Calculated properties

## CaAsS3 (P21/c)
r2SCAN with independent particles and HSE06's gap, at 589 nm results
birefringence at 589 nm, if that lies below the direct gap: 0.069
refractive index at 589 nm, if that lies below the direct gap: 2.53

## NiSi4 (R3m)
PBEsol results
density: 3.56 g/cm³
states at Fermi level: 0.37 per eV per atom

## Li2NiAl (F-43m)
PBEsol results
volume: 13 Å³ per atom

## ZrH3 (Pm-3n)
r2SCAN results
formation energy: -0.4 eV per atom

## LaFeGe3 (I4mm)
r2SCAN results
spin polarisation of the current, negative for the minority spin: 51 %
lowest plasma frequency of any direction: 3.30 eV
highest plasma frequency of any direction: 3.32 eV
resistivity times mean free path: 24.3 10⁻¹⁶ Ω m²
resistivity times mean free path, along the best axis: 23.2 10⁻¹⁶ Ω m²
resistivity times mean free path, along the worst axis: 24.9 10⁻¹⁶ Ω m²

## AgBr (Cmcm)
r2SCAN results
calculated least direct gap: 2.12 eV
observed: AgBr (phase not stated): smallest direct gap 4.44 eV (4.2 K, exciton peak plus binding energy, optical absorption)

## SrCuAs (P63/mmc)
r2SCAN, harmonic results
ratio of the lowest phonon gap's upper edge to its lower (1 if there is no gap) by r2SCAN: 1.04
top of the phonon spectrum by r2SCAN: 217 cm⁻¹
lowest optical phonon at Γ (negative if imaginary) by r2SCAN: 80 cm⁻¹
mean frequency of Sr's vibrations by r2SCAN: 115 cm⁻¹
root-mean-square displacement of Sr along one axis at 298 K by r2SCAN: 0.09 Å
root-mean-square displacement of Sr along one axis at 0 K by r2SCAN: 0.0425 Å

## YNiAl2 (Cmcm)
r2SCAN+rVV10 results
formation energy: -0.7 eV per atom